GGA-PBE run on Sc2S2Se (space group #119) finished: calculated band gap = 0.50 eV